Relaxed structures from a DFT study of an adlayer of atomic H on Al/Cu-terminated θ-CuAl2(101)

They can include metastable forms and reference structures, such as a clean host or a free molecule. Learned potentials proposed many of the starting structures, and made any amorphous part.

A slab (Al48Cu24H), relaxed in rev-vdW-DF2 with the first 30 atoms held:
73
Lattice="12.0884 0 0 -3.0221 11.6434 0 0 0 22.5" pbc="T T F"
Al 3.979 2.763 6
Al 10.023 2.763 6
Al 0.957 6.644 6
Al 7.001 6.644 6
Al -2.065 10.525 6
Al 3.979 10.525 6
Cu 0 1.254 6.348
Cu 6.044 1.254 6.348
Cu 3.022 5.135 6.348
Cu 9.066 5.135 6.348
Cu 0 9.016 6.348
Cu 6.044 9.016 6.348
Al 0.957 3.626 6.696
Al 7.001 3.626 6.696
Al 3.979 7.507 6.696
Al 10.023 7.507 6.696
Al 0.957 11.388 6.696
Al 7.001 11.388 6.696
Al 2.065 1.235 7.896
Al 8.11 1.235 7.896
Al -0.957 5.116 7.896
Al 5.088 5.116 7.896
Al 2.065 8.997 7.896
Al 8.11 8.997 7.896
Cu 3.022 3.607 8.244
Cu 9.066 3.607 8.244
Cu 0 7.488 8.244
Cu 6.044 7.488 8.244
Cu 3.022 11.369 8.244
Cu 9.066 11.369 8.244
Al 5.081 2.082 8.607
Al 11.098 2.077 8.588
Al 2.05 5.962 8.592
Al 8.1 5.976 8.586
Al -0.979 9.841 8.593
Al 5.079 9.843 8.592
Al 7.018 3.6 9.727
Al 0.965 3.56 9.753
Al 3.995 7.44 9.759
Al 10.037 7.45 9.762
Al 0.965 11.318 9.757
Al 6.999 11.341 9.786
Cu 3.007 2.037 10.145
Cu -0.014 5.917 10.146
Cu 6.036 5.923 10.149
Cu 3.005 9.793 10.142
Cu 9.035 2.046 10.158
Cu 9.044 9.808 10.151
Al 0.982 0.478 10.502
Al 7.017 0.473 10.467
Al 4 4.367 10.499
Al 10.018 4.367 10.521
Al 0.963 8.246 10.507
Al 7.022 8.251 10.496
Al 11.115 1.991 11.586
Al 2.027 5.865 11.644
Al 5.052 9.74 11.619
Al 5.021 1.977 11.669
Al 8.063 5.876 11.658
Al -1.003 9.749 11.651
Cu 3.043 0.414 12.034
Cu 0.027 4.299 12.031
Cu 6.061 4.308 12.033
Cu 3.047 8.182 12.031
Cu 9.093 8.181 12.037
Cu 9.084 0.424 12.107
Al 1.672 2.513 12.346
Al 7.64 2.495 12.263
Al -1.362 6.384 12.343
Al 4.68 6.388 12.349
Al 1.657 10.265 12.344
Al 7.709 10.256 12.358
H 8.363 1.346 13.343

A slab (Al48Cu24H), relaxed in rev-vdW-DF2 with the first 30 atoms held:
73
Lattice="12.0884 0 0 -3.0221 11.6434 0 0 0 22.5" pbc="T T F"
Al 3.979 2.763 6
Al 10.023 2.763 6
Al 0.957 6.644 6
Al 7.001 6.644 6
Al -2.065 10.525 6
Al 3.979 10.525 6
Cu 0 1.254 6.348
Cu 6.044 1.254 6.348
Cu 3.022 5.135 6.348
Cu 9.066 5.135 6.348
Cu 0 9.016 6.348
Cu 6.044 9.016 6.348
Al 0.957 3.626 6.696
Al 7.001 3.626 6.696
Al 3.979 7.507 6.696
Al 10.023 7.507 6.696
Al 0.957 11.388 6.696
Al 7.001 11.388 6.696
Al 2.065 1.235 7.896
Al 8.11 1.235 7.896
Al -0.957 5.116 7.896
Al 5.088 5.116 7.896
Al 2.065 8.997 7.896
Al 8.11 8.997 7.896
Cu 3.022 3.607 8.244
Cu 9.066 3.607 8.244
Cu 0 7.488 8.244
Cu 6.044 7.488 8.244
Cu 3.022 11.369 8.244
Cu 9.066 11.369 8.244
Al 5.059 2.083 8.587
Al 11.139 2.095 8.606
Al 2.055 5.963 8.595
Al 8.08 5.966 8.575
Al -0.98 9.848 8.58
Al 5.075 9.847 8.587
Al 7.011 3.56 9.745
Al 10.034 7.442 9.746
Al 4 7.454 9.738
Al 0.963 11.322 9.749
Al 0.992 3.578 9.815
Al 7.01 11.324 9.751
Cu 6.03 5.917 10.145
Cu 3.006 9.798 10.142
Cu 9.047 9.795 10.147
Cu 3.006 2.041 10.161
Cu 9.07 2.052 10.154
Cu -0.007 5.913 10.15
Al 0.965 0.462 10.474
Al 7.021 0.487 10.496
Al 3.944 4.398 10.519
Al 10.067 4.371 10.519
Al 0.97 8.219 10.525
Al 6.999 8.254 10.5
Al 5.047 1.988 11.626
Al 11.095 1.976 11.649
Al 8.063 5.863 11.627
Al -0.997 9.735 11.63
Al 2.015 5.908 11.719
Al 5.043 9.757 11.653
Cu 3.059 0.386 12.023
Cu 9.085 0.424 12.028
Cu 6.054 4.297 12.015
Cu 3.059 8.189 12.027
Cu 9.068 8.186 12.027
Cu 0.062 4.309 12.137
Al 7.699 2.513 12.334
Al -1.405 6.393 12.322
Al 4.701 6.41 12.328
Al 1.667 10.254 12.339
Al 7.702 10.28 12.336
Al 1.586 2.337 12.359
H 1.215 5.027 13.069

A slab (Al48Cu24H), relaxed in rev-vdW-DF2 with the first 30 atoms held:
73
Lattice="12.0884 0 0 -3.0221 11.6434 0 0 0 22.5" pbc="T T F"
Al 3.979 2.763 6
Al 10.023 2.763 6
Al 0.957 6.644 6
Al 7.001 6.644 6
Al -2.065 10.525 6
Al 3.979 10.525 6
Cu 0 1.254 6.348
Cu 6.044 1.254 6.348
Cu 3.022 5.135 6.348
Cu 9.066 5.135 6.348
Cu 0 9.016 6.348
Cu 6.044 9.016 6.348
Al 0.957 3.626 6.696
Al 7.001 3.626 6.696
Al 3.979 7.507 6.696
Al 10.023 7.507 6.696
Al 0.957 11.388 6.696
Al 7.001 11.388 6.696
Al 2.065 1.235 7.896
Al 8.11 1.235 7.896
Al -0.957 5.116 7.896
Al 5.088 5.116 7.896
Al 2.065 8.997 7.896
Al 8.11 8.997 7.896
Cu 3.022 3.607 8.244
Cu 9.066 3.607 8.244
Cu 0 7.488 8.244
Cu 6.044 7.488 8.244
Cu 3.022 11.369 8.244
Cu 9.066 11.369 8.244
Al 5.077 2.088 8.585
Al 11.108 2.082 8.591
Al 2.046 5.965 8.583
Al 8.095 5.97 8.571
Al 5.066 9.83 8.587
Al -0.972 9.85 8.588
Al 10.039 7.454 9.745
Al 0.963 3.561 9.751
Al 7.014 3.571 9.754
Al 3.991 7.43 9.764
Al 0.972 11.32 9.761
Al 7.005 11.325 9.755
Cu 2.995 2.038 10.137
Cu 3.006 9.784 10.149
Cu 9.054 9.809 10.141
Cu 9.048 2.051 10.164
Cu -0.007 5.92 10.151
Cu 6.038 5.919 10.162
Al 7.039 0.422 10.474
Al 0.96 0.493 10.501
Al 4.01 4.362 10.518
Al 10.039 4.371 10.509
Al 0.968 8.246 10.503
Al 7.006 8.278 10.49
Al 8.119 5.953 11.54
Al 5.016 1.956 11.573
Al 2.039 5.865 11.636
Al -0.998 9.758 11.644
Al 11.087 1.987 11.659
Al 5.046 9.735 11.654
Cu 3.035 0.413 12.026
Cu 9.098 0.396 12.031
Cu 0.028 4.3 12.026
Cu 3.041 8.178 12.04
Cu 9.106 8.21 12.027
Cu 6.105 4.317 12.06
Al 7.643 2.37 12.259
Al 1.658 2.501 12.342
Al -1.347 6.407 12.337
Al 1.648 10.255 12.349
Al 7.719 10.278 12.347
Al 4.681 6.395 12.357
H 7.211 3.802 13.194

A slab (Al48Cu24H), relaxed in rev-vdW-DF2 with the first 30 atoms held:
73
Lattice="12.0884 0 0 -3.0221 11.6434 0 0 0 22.5" pbc="T T F"
Al 3.979 2.763 6
Al 10.023 2.763 6
Al 0.957 6.644 6
Al 7.001 6.644 6
Al -2.065 10.525 6
Al 3.979 10.525 6
Cu 0 1.254 6.348
Cu 6.044 1.254 6.348
Cu 3.022 5.135 6.348
Cu 9.066 5.135 6.348
Cu 0 9.016 6.348
Cu 6.044 9.016 6.348
Al 0.957 3.626 6.696
Al 7.001 3.626 6.696
Al 3.979 7.507 6.696
Al 10.023 7.507 6.696
Al 0.957 11.388 6.696
Al 7.001 11.388 6.696
Al 2.065 1.235 7.896
Al 8.11 1.235 7.896
Al -0.957 5.116 7.896
Al 5.088 5.116 7.896
Al 2.065 8.997 7.896
Al 8.11 8.997 7.896
Cu 3.022 3.607 8.244
Cu 9.066 3.607 8.244
Cu 0 7.488 8.244
Cu 6.044 7.488 8.244
Cu 3.022 11.369 8.244
Cu 9.066 11.369 8.244
Al 5.073 2.089 8.571
Al 11.112 2.084 8.583
Al 2.043 5.949 8.587
Al 8.094 5.968 8.587
Al -0.968 9.85 8.586
Al 5.062 9.843 8.591
Al 7.016 3.575 9.745
Al 7.006 11.326 9.749
Al 0.968 3.551 9.764
Al 3.981 7.447 9.755
Al 10.037 7.442 9.759
Al 0.968 11.337 9.751
Cu -0.018 5.903 10.148
Cu 6.03 5.929 10.14
Cu 9.038 9.802 10.137
Cu 3.015 2.039 10.161
Cu 9.058 2.039 10.15
Cu 3.001 9.815 10.164
Al 0.985 0.481 10.519
Al 7.013 0.491 10.51
Al 3.981 4.398 10.491
Al 10.031 4.366 10.504
Al 0.992 8.185 10.474
Al 7.001 8.257 10.502
Al 5.091 2.071 11.544
Al 11.103 1.984 11.638
Al 8.065 5.876 11.646
Al -1.031 9.717 11.577
Al 2.02 5.854 11.655
Al 5.038 9.749 11.662
Cu 9.09 0.418 12.026
Cu 0.015 4.297 12.04
Cu 6.08 4.328 12.027
Cu 3.048 8.158 12.033
Cu 9.074 8.174 12.027
Cu 3.079 0.434 12.062
Al 7.716 2.526 12.336
Al -1.376 6.376 12.348
Al 4.694 6.397 12.346
Al 1.593 10.13 12.259
Al 7.699 10.264 12.341
Al 1.657 2.514 12.357
H 1.181 11.579 13.181

A slab (Al48Cu24H6), relaxed in rev-vdW-DF2 with the first 30 atoms held:
78
Lattice="12.0884 0 0 -3.0221 11.6434 0 0 0 22.5" pbc="T T F"
Al 3.979 2.763 6
Al 10.023 2.763 6
Al 0.957 6.644 6
Al 7.001 6.644 6
Al -2.065 10.525 6
Al 3.979 10.525 6
Cu 0 1.254 6.348
Cu 6.044 1.254 6.348
Cu 3.022 5.135 6.348
Cu 9.066 5.135 6.348
Cu 0 9.016 6.348
Cu 6.044 9.016 6.348
Al 0.957 3.626 6.696
Al 7.001 3.626 6.696
Al 3.979 7.507 6.696
Al 10.023 7.507 6.696
Al 0.957 11.388 6.696
Al 7.001 11.388 6.696
Al 2.065 1.235 7.896
Al 8.11 1.235 7.896
Al -0.957 5.116 7.896
Al 5.088 5.116 7.896
Al 2.065 8.997 7.896
Al 8.11 8.997 7.896
Cu 3.022 3.607 8.244
Cu 9.066 3.607 8.244
Cu 0 7.488 8.244
Cu 6.044 7.488 8.244
Cu 3.022 11.369 8.244
Cu 9.066 11.369 8.244
Al 5.058 2.081 8.591
Al 11.102 2.081 8.591
Al 2.035 5.962 8.591
Al 8.08 5.962 8.591
Al -0.987 9.843 8.591
Al 5.058 9.843 8.591
Al 0.952 3.596 9.738
Al 6.996 3.596 9.738
Al 3.974 7.477 9.738
Al 10.018 7.477 9.738
Al 0.952 11.358 9.738
Al 6.996 11.358 9.738
Cu 2.967 2.03 10.156
Cu 9.011 2.03 10.156
Cu -0.056 5.911 10.156
Cu 5.989 5.911 10.156
Cu 2.967 9.792 10.156
Cu 9.011 9.792 10.156
Al 0.984 0.438 10.471
Al 7.028 0.438 10.471
Al 4.006 4.319 10.471
Al 10.05 4.319 10.471
Al 0.984 8.2 10.471
Al 7.028 8.2 10.471
Al 5.038 1.939 11.586
Al 11.082 1.939 11.587
Al 2.016 5.82 11.586
Al 8.06 5.82 11.587
Al -1.006 9.701 11.586
Al 5.038 9.701 11.587
Cu 3.02 0.401 12.099
Cu 9.065 0.402 12.099
Cu -0.002 4.283 12.099
Cu 6.042 4.282 12.099
Cu 3.02 8.164 12.099
Cu 9.065 8.164 12.099
Al 1.584 2.462 12.266
Al 7.628 2.462 12.266
Al -1.438 6.343 12.266
Al 4.606 6.343 12.266
Al 1.584 10.224 12.266
Al 7.628 10.224 12.266
H 8.354 1.312 13.35
H -0.711 5.194 13.35
H 5.331 5.192 13.35
H 8.355 9.075 13.35
H 2.31 1.312 13.35
H 2.309 9.073 13.35

A slab (Al48Cu24H6), relaxed in rev-vdW-DF2 with the first 30 atoms held:
78
Lattice="12.0884 0 0 -3.0221 11.6434 0 0 0 22.5" pbc="T T F"
Al 3.979 2.763 6
Al 10.023 2.763 6
Al 0.957 6.644 6
Al 7.001 6.644 6
Al -2.065 10.525 6
Al 3.979 10.525 6
Cu 0 1.254 6.348
Cu 6.044 1.254 6.348
Cu 3.022 5.135 6.348
Cu 9.066 5.135 6.348
Cu 0 9.016 6.348
Cu 6.044 9.016 6.348
Al 0.957 3.626 6.696
Al 7.001 3.626 6.696
Al 3.979 7.507 6.696
Al 10.023 7.507 6.696
Al 0.957 11.388 6.696
Al 7.001 11.388 6.696
Al 2.065 1.235 7.896
Al 8.11 1.235 7.896
Al -0.957 5.116 7.896
Al 5.088 5.116 7.896
Al 2.065 8.997 7.896
Al 8.11 8.997 7.896
Cu 3.022 3.607 8.244
Cu 9.066 3.607 8.244
Cu 0 7.488 8.244
Cu 6.044 7.488 8.244
Cu 3.022 11.369 8.244
Cu 9.066 11.369 8.244
Al 5.059 2.085 8.585
Al 11.13 2.1 8.619
Al 2.059 5.973 8.585
Al 8.058 5.968 8.566
Al -1 9.833 8.589
Al 5.063 9.84 8.593
Al 6.997 3.602 9.735
Al 3.985 7.482 9.732
Al 0.952 11.342 9.729
Al 6.992 11.358 9.734
Al 1.002 3.612 9.773
Al 10.012 7.439 9.755
Cu -0.027 5.899 10.149
Cu 2.982 2.018 10.153
Cu 9.029 2.047 10.165
Cu 5.984 5.909 10.159
Cu 2.965 9.789 10.156
Cu 9.001 9.78 10.154
Al 0.98 0.402 10.445
Al 7.036 0.439 10.464
Al 10.075 4.331 10.524
Al 3.939 4.357 10.491
Al 1.008 8.169 10.48
Al 7.009 8.203 10.466
Al 8.081 5.831 11.545
Al 5.041 1.943 11.567
Al 11.061 1.932 11.628
Al -0.998 9.681 11.559
Al 5.029 9.704 11.597
Al 1.976 5.863 11.734
Cu 3.029 0.374 12.088
Cu 9.048 0.4 12.102
Cu 0.05 4.285 12.136
Cu 6.037 4.286 12.088
Cu 3.023 8.172 12.112
Cu 9.055 8.161 12.104
Al 1.511 2.327 12.218
Al 7.624 2.464 12.263
Al -1.414 6.348 12.315
Al 4.601 6.346 12.263
Al 1.593 10.22 12.266
Al 7.619 10.231 12.256
H 1.167 5.004 13.108
H 2.297 1.293 13.348
H 5.341 5.204 13.344
H 8.322 9.078 13.341
H 8.329 1.305 13.352
H 2.317 9.085 13.363

A slab (Al48Cu24H6), relaxed in rev-vdW-DF2 with the first 30 atoms held:
78
Lattice="12.0884 0 0 -3.0221 11.6434 0 0 0 22.5" pbc="T T F"
Al 3.979 2.763 6
Al 10.023 2.763 6
Al 0.957 6.644 6
Al 7.001 6.644 6
Al -2.065 10.525 6
Al 3.979 10.525 6
Cu 0 1.254 6.348
Cu 6.044 1.254 6.348
Cu 3.022 5.135 6.348
Cu 9.066 5.135 6.348
Cu 0 9.016 6.348
Cu 6.044 9.016 6.348
Al 0.957 3.626 6.696
Al 7.001 3.626 6.696
Al 3.979 7.507 6.696
Al 10.023 7.507 6.696
Al 0.957 11.388 6.696
Al 7.001 11.388 6.696
Al 2.065 1.235 7.896
Al 8.11 1.235 7.896
Al -0.957 5.116 7.896
Al 5.088 5.116 7.896
Al 2.065 8.997 7.896
Al 8.11 8.997 7.896
Cu 3.022 3.607 8.244
Cu 9.066 3.607 8.244
Cu 0 7.488 8.244
Cu 6.044 7.488 8.244
Cu 3.022 11.369 8.244
Cu 9.066 11.369 8.244
Al 5.057 2.09 8.587
Al 11.102 2.086 8.588
Al 2.026 5.973 8.571
Al 8.095 5.975 8.568
Al -0.981 9.844 8.593
Al 5.045 9.824 8.601
Al 0.949 3.606 9.736
Al 7.01 3.586 9.721
Al 10.02 7.488 9.73
Al 0.949 11.362 9.741
Al 6.988 11.36 9.739
Al 3.974 7.428 9.787
Cu 2.962 2.044 10.154
Cu 9.012 2.04 10.177
Cu -0.047 5.917 10.161
Cu 6.018 5.904 10.164
Cu 2.96 9.778 10.152
Cu 9.009 9.807 10.153
Al 7.05 0.394 10.443
Al 7.033 8.233 10.449
Al 0.975 0.452 10.47
Al 4.024 4.328 10.528
Al 10.038 4.342 10.476
Al 0.973 8.206 10.468
Al 5.017 1.919 11.544
Al 8.084 5.916 11.548
Al 11.08 1.951 11.592
Al 2.055 5.834 11.562
Al -1.011 9.713 11.588
Al 5.039 9.695 11.588
Cu 3.006 0.4 12.093
Cu 9.063 0.392 12.105
Cu 0.003 4.297 12.095
Cu 6.093 4.295 12.073
Cu 3.03 8.158 12.109
Cu 9.072 8.193 12.099
Al 7.576 2.357 12.238
Al 1.587 2.472 12.264
Al -1.424 6.371 12.261
Al 1.579 10.223 12.256
Al 7.641 10.244 12.273
Al 4.665 6.342 12.382
H 7.3 3.892 13.124
H 2.308 1.317 13.346
H -0.706 5.219 13.346
H 2.294 9.076 13.343
H 8.287 1.252 13.362
H 8.357 9.085 13.355

A slab (Al48Cu24H6), relaxed in rev-vdW-DF2 with the first 30 atoms held:
78
Lattice="12.0884 0 0 -3.0221 11.6434 0 0 0 22.5" pbc="T T F"
Al 3.979 2.763 6
Al 10.023 2.763 6
Al 0.957 6.644 6
Al 7.001 6.644 6
Al -2.065 10.525 6
Al 3.979 10.525 6
Cu 0 1.254 6.348
Cu 6.044 1.254 6.348
Cu 3.022 5.135 6.348
Cu 9.066 5.135 6.348
Cu 0 9.016 6.348
Cu 6.044 9.016 6.348
Al 0.957 3.626 6.696
Al 7.001 3.626 6.696
Al 3.979 7.507 6.696
Al 10.023 7.507 6.696
Al 0.957 11.388 6.696
Al 7.001 11.388 6.696
Al 2.065 1.235 7.896
Al 8.11 1.235 7.896
Al -0.957 5.116 7.896
Al 5.088 5.116 7.896
Al 2.065 8.997 7.896
Al 8.11 8.997 7.896
Cu 3.022 3.607 8.244
Cu 9.066 3.607 8.244
Cu 0 7.488 8.244
Cu 6.044 7.488 8.244
Cu 3.022 11.369 8.244
Cu 9.066 11.369 8.244
Al 5.049 2.069 8.597
Al 11.094 2.08 8.598
Al 2.025 5.967 8.586
Al 8.08 5.975 8.562
Al -0.994 9.849 8.577
Al 5.076 9.839 8.599
Al 0.944 3.602 9.74
Al 6.995 3.59 9.723
Al 3.988 7.45 9.721
Al 10.015 7.498 9.725
Al 6.996 11.37 9.749
Al 0.95 11.314 9.783
Cu 2.984 9.77 10.138
Cu 2.954 2.031 10.151
Cu 8.991 2.048 10.19
Cu -0.05 5.922 10.16
Cu 6.011 5.9 10.175
Cu 9.007 9.807 10.157
Al 7.07 0.383 10.426
Al 0.96 0.452 10.47
Al 4.018 4.312 10.487
Al 10.049 4.332 10.475
Al 0.973 8.22 10.503
Al 6.997 8.25 10.46
Al 5.013 1.903 11.537
Al 8.114 5.928 11.486
Al 11.062 1.948 11.606
Al 2.028 5.829 11.593
Al -0.985 9.724 11.567
Al 4.99 9.684 11.692
Cu 3.011 8.162 12.039
Cu 3.017 0.387 12.101
Cu 9.055 0.378 12.114
Cu -0.008 4.292 12.099
Cu 9.083 8.199 12.093
Al 7.559 2.319 12.248
Cu 6.076 4.297 12.155
Al 1.573 2.462 12.258
Al -1.408 6.381 12.264
Al 4.615 6.388 12.255
Al 7.618 10.224 12.27
Al 1.644 10.216 12.367
H 7.411 3.877 13.053
H 2.293 1.313 13.338
H -0.724 5.207 13.35
H 5.253 5.215 13.342
H 8.265 1.215 13.375
H 8.369 9.087 13.352

A slab (Al48Cu24H9), relaxed in rev-vdW-DF2 with the first 30 atoms held:
81
Lattice="12.0884 0 0 -3.0221 11.6434 0 0 0 22.5" pbc="T T F"
Al 3.979 2.763 6
Al 10.023 2.763 6
Al 0.957 6.644 6
Al 7.001 6.644 6
Al -2.065 10.525 6
Al 3.979 10.525 6
Cu 0 1.254 6.348
Cu 6.044 1.254 6.348
Cu 3.022 5.135 6.348
Cu 9.066 5.135 6.348
Cu 0 9.016 6.348
Cu 6.044 9.016 6.348
Al 0.957 3.626 6.696
Al 7.001 3.626 6.696
Al 3.979 7.507 6.696
Al 10.023 7.507 6.696
Al 0.957 11.388 6.696
Al 7.001 11.388 6.696
Al 2.065 1.235 7.896
Al 8.11 1.235 7.896
Al -0.957 5.116 7.896
Al 5.088 5.116 7.896
Al 2.065 8.997 7.896
Al 8.11 8.997 7.896
Cu 3.022 3.607 8.244
Cu 9.066 3.607 8.244
Cu 0 7.488 8.244
Cu 6.044 7.488 8.244
Cu 3.022 11.369 8.244
Cu 9.066 11.369 8.244
Al 5.044 2.09 8.585
Al 11.084 2.081 8.596
Al 2.007 5.973 8.562
Al 8.07 5.98 8.563
Al -1.002 9.849 8.565
Al 5.043 9.843 8.579
Al 0.938 3.607 9.728
Al 6.983 3.591 9.722
Al 3.962 7.474 9.719
Al 10.02 7.478 9.722
Al 6.98 11.347 9.736
Al 0.935 11.379 9.723
Cu 8.972 2.033 10.187
Cu 2.929 2.066 10.187
Cu -0.066 5.917 10.219
Cu 5.986 5.91 10.182
Cu 2.951 9.792 10.153
Cu 9.006 9.785 10.18
Al 0.973 0.439 10.418
Al 7.021 0.404 10.438
Al 10.078 4.275 10.447
Al 4 4.338 10.485
Al 0.959 8.239 10.46
Al 7.018 8.234 10.46
Al 8.091 5.894 11.447
Al 2.051 5.916 11.509
Al -0.981 9.792 11.508
Al 4.991 1.929 11.56
Al 11.019 1.9 11.595
Al 5.03 9.692 11.592
Cu 3.01 0.402 12.098
Cu 9.019 0.374 12.108
Cu 3.004 8.2 12.099
Al 7.545 2.332 12.246
Cu 0.009 4.268 12.184
Cu 6.054 4.298 12.16
Al -1.489 6.251 12.247
Cu 9.09 8.199 12.164
Al 1.5 2.322 12.253
Al 4.613 6.406 12.259
Al 1.599 10.261 12.261
Al 7.625 10.263 12.261
H 7.412 3.9 13.042
H -1.627 7.831 13.038
H 1.372 3.889 13.055
H 5.22 5.213 13.346
H 2.218 1.212 13.37
H 8.227 1.209 13.371
H -0.907 5.102 13.378
H 2.283 9.091 13.354
H 8.236 9.078 13.354

A slab (Al48Cu24H9), relaxed in rev-vdW-DF2 with the first 30 atoms held:
81
Lattice="12.0884 0 0 -3.0221 11.6434 0 0 0 22.5" pbc="T T F"
Al 3.979 2.763 6
Al 10.023 2.763 6
Al 0.957 6.644 6
Al 7.001 6.644 6
Al -2.065 10.525 6
Al 3.979 10.525 6
Cu 0 1.254 6.348
Cu 6.044 1.254 6.348
Cu 3.022 5.135 6.348
Cu 9.066 5.135 6.348
Cu 0 9.016 6.348
Cu 6.044 9.016 6.348
Al 0.957 3.626 6.696
Al 7.001 3.626 6.696
Al 3.979 7.507 6.696
Al 10.023 7.507 6.696
Al 0.957 11.388 6.696
Al 7.001 11.388 6.696
Al 2.065 1.235 7.896
Al 8.11 1.235 7.896
Al -0.957 5.116 7.896
Al 5.088 5.116 7.896
Al 2.065 8.997 7.896
Al 8.11 8.997 7.896
Cu 3.022 3.607 8.244
Cu 9.066 3.607 8.244
Cu 0 7.488 8.244
Cu 6.044 7.488 8.244
Cu 3.022 11.369 8.244
Cu 9.066 11.369 8.244
Al 5.04 2.091 8.587
Al 11.083 2.098 8.568
Al 2.019 5.975 8.554
Al 8.061 5.967 8.565
Al -1.009 9.839 8.586
Al 5.051 9.845 8.588
Al 0.942 3.609 9.716
Al 6.988 3.587 9.725
Al 3.966 7.47 9.72
Al 10.004 7.485 9.727
Al 0.93 11.357 9.73
Al 6.983 11.367 9.728
Cu 2.934 2.047 10.188
Cu 8.984 2.042 10.215
Cu -0.053 5.918 10.181
Cu 5.988 5.893 10.186
Cu 2.946 9.795 10.152
Cu 8.975 9.808 10.183
Al 0.977 0.415 10.441
Al 7.046 0.397 10.44
Al 7.023 8.189 10.423
Al 4.012 4.317 10.489
Al 10.044 4.364 10.461
Al 0.951 8.244 10.456
Al 11.085 2.028 11.473
Al 2.064 5.915 11.479
Al 8.099 5.902 11.509
Al 4.994 1.899 11.566
Al -1.036 9.703 11.608
Al 4.995 9.674 11.568
Cu 2.986 0.373 12.103
Cu 2.994 8.189 12.094
Cu 9.054 8.171 12.107
Cu 9.075 0.39 12.176
Al 7.536 2.344 12.244
Cu 0.033 4.321 12.163
Cu 6.044 4.299 12.172
Al 7.561 10.099 12.246
Al 1.525 2.347 12.251
Al -1.417 6.405 12.262
Al 4.616 6.405 12.258
Al 1.574 10.239 12.263
H 1.393 3.919 13.042
H 10.436 0.017 13.053
H 7.396 3.908 13.056
H 2.204 1.221 13.371
H 8.159 1.213 13.371
H -0.812 5.212 13.351
H 5.204 5.211 13.354
H 8.251 8.98 13.371
H 2.283 9.077 13.351
